* Ni2PtO4 (Cmmm), share: 15: HSE06 with 15% exact exchange band gap calculated using HSE06 with 15% Hartree–Fock exchange 2.92 eV
* orthorhombic Ba₂O₅PdTi (Pmm2, orthorhombic), share: 15: HSE06 with 15% exact exchange band gap calculated using HSE06 with 15% Hartree–Fock exchange 0.73 eV